DFT results

r2SCAN gives the N-Si pair (NO–SiZn) in zincite (ZnO) (net charge +1 e) (remark: such values missed their lab check) an initial-state shift in O 1s core-electron binding energy (ΔCEBE) from its perfect-crystal value, for a single atom 2.1 Å from the defect center of 1.22 eV, an O 1s core-electron binding energy shift ΔCEBE referenced to defect-free bulk (initial-state model, mean of 2 atoms at a distance of 2.2 Å from the defect centre) of 1.23 eV, an initial-state shift in O 1s core-electron binding energy (ΔCEBE) from its perfect-crystal value, for a single atom 3.1 Å from the defect center of 0.31 eV and an O 1s core-electron binding energy shift ΔCEBE referenced to defect-free bulk (initial-state model, mean of 2 atoms at a distance of 3.4 Å from the defect centre) of 0.28 eV. r2SCAN+rVV10 gives Ca:Hf0.5Zr0.5O2, tetragonal P42/nmc, 3.12% cation-site substitution with 1.56% compensating and 3.12% additional uncompensated O-site vacancies (fully relaxed, single Zr16Hf15CaO61 SQS) an ECN(O) of 3.4 and a mean bond length at O sites of 2.146 Å. transition-state theory on rev-vdW-DF2//r2SCAN+rVV10 predicts that the reaction Ru(tmm)(CO)3 → Ru(tmm)(CO)2* + CO (Ru(tmm)(CO)3 = tricarbonyl(trimethylenemethane)ruthenium) at a full inhibitor layer of aniline (bound by aniline + OH* → C6H6N* + H2O; 3.8 per nm²) on amorphous RuO2 film on Ru(0001) bearing 3.8 OH/nm² (model of the native oxide on Ru) (surface cell area 1.57 nm², p = 10 Pa) (remark: not checked against measurements; from a constrained structure, not a true saddle; its electronic state is in doubt; one patch of a glass that a learned potential made; with estimated vibrations) has a log10 of the surface reaction rate constant relative to the adsorbed state, k in s⁻¹, T = 250 °C of -28.1. r2SCAN on r2SCAN+rVV10 geometries predicts that a surface Mo atom (bonded to 10 Mo, and to Ru of the adsorbate; level with the adsorbate-free surface's top heavy atom; one of 2 alike) beside intact adsorbed RuCp2 on bare Mo(110) surface (θ = 0.89 nm⁻²) (remark: partly dissociated, with a bond stretched by over 18%) has a ground-state partial charge on Mo from Bader analysis of 0.14 e and a final-state Bader charge of Mo, including the core-hole charge of -0.33 e. B2GP-PLYP-D3(BJ)//ωB97X-D3(BJ) predicts that the gas-phase dissociative electron attachment e⁻ + ZnEt(nBu) → Zn(nBu)⁻ + C2H5 (remark: not checked against measurements) has a thermochemical threshold at 0 K of 2.04 eV. transition-state theory on HSE06-D3(BJ)//r2SCAN+rVV10 gives the reaction HfCl4 → HfCl3* + Cl* (dissociative adsorption) on bare hexagonal La2O3(0001) (A = 1.20 nm² per surface cell) (remark: r2SCAN+rVV10 missed its lab check on barriers; a lower path may exist; the saddle may be that of another motion) a log10[k(100 °C)/s⁻¹], starting from the adsorbed state of 3.1, a log10[k(200 °C)/s⁻¹], starting from the adsorbed state of 5.0, a log10[k(300 °C)/s⁻¹], starting from the adsorbed state of 6.3 and a log10[k(400 °C)/s⁻¹], starting from the adsorbed state of 7.2. rev-vdW-DF2//r2SCAN+rVV10 gives the reaction O-H* + Hf(NMe2)4 → O-Hf(NMe2)3* + HNMe2 (Hf(NMe2)4 = tetrakis(dimethylamido)hafnium) at a full inhibitor layer of ethanol (bound by EtOH + OH* → C2H5O* + H2O; 3.4 per nm²), less one molecule per cell, on amorphous MoO3, OH coverage 4.1 nm⁻² (native MoOx model) (A = 1.46 nm² per cell) (remark: not checked against measurements; a structure isn't fully relaxed; from a constrained structure, not a true saddle; its electronic state is in doubt; may be too low, as electrons probably enter the slab's coarsely sampled conduction band; one patch of a glass that a learned potential made; the true top may be higher) a surface reaction barrier starting from the adsorbed state of 0.15 eV. PBE0-D3(BJ)//ωB97X-D3(BJ) gives the gas-phase ion-pair formation e⁻ + MoCl3(NCMe)2 → MoCl3(NCMe)⁻ + MeCN⁺ + e⁻ (NCMe: acetonitrile) (remark: not checked against measurements) a thermochemical threshold at 0 K of 10.66 eV.